| Crystal | Symmetry | System | Method | Result |
|---|---|---|---|---|
| ZnMoN2 | P6_3/mmc | (0001) biaxial strain, ε = +0.5% | AM05 | total energy per atom referenced to zero strain 0.910 meV atom⁻¹; average in-plane stress (σ_xx + σ_yy)/2 (tensile > 0) 3.208 GPa |
| RbMgCl3 | Pm-3m | +1% biaxial strain in the (110) plane, other dimensions held | DFT (PBEsol) | total energy per atom referenced to zero strain 1.026 meV atom⁻¹; average in-plane stress (σ_xx + σ_yy)/2 (tensile > 0) 0.799 GPa |
| c-zirconium(IV) nitride | - | (110) biaxial strain, ε = +1% | DFT (PBEsol) | total energy per atom referenced to zero strain 3.075 meV atom⁻¹; average in-plane stress (σ_xx + σ_yy)/2 (tensile > 0) 4.452 GPa |
| Sb3AlNAs3 | Cm | +3% biaxial strain in the (001) plane, other dimensions held | DFT (LDA) | total energy per atom referenced to zero strain 12.11 meV atom⁻¹; average in-plane stress (σ_xx + σ_yy)/2 (tensile > 0) 2.530 GPa |
| Rb2ZrCl2Br4 | C2/m | +2% uniaxial strain along [010], other dimensions held | DFT (PBEsol) | total energy per atom referenced to zero strain 0.989 meV atom⁻¹; σ (uniaxial, tension positive) 0.479 GPa |
| Au | Fm-3m | +1.5% uniaxial strain along [001] | PET-MAD-S 1.6 (machine-learned potential) | total energy per atom referenced to zero strain 0.716 meV atom⁻¹; σ (uniaxial, tension positive) 0.851 GPa |
| chalcopyrite-type zinc tin antimonide | - | biaxially strained by +3.6% in the (001) plane, cell otherwise fixed | DFT (LDA) | total energy per atom referenced to zero strain 25.07 meV atom⁻¹; average in-plane stress (σ_xx + σ_yy)/2 (tensile > 0) 3.458 GPa |
| KCuO | I4/mmm | (001) biaxial strain, ε = +1.5% | DFT (r2SCAN) | total energy per atom referenced to zero strain 2.161 meV atom⁻¹; average in-plane stress (σ_xx + σ_yy)/2 (tensile > 0) 1.146 GPa |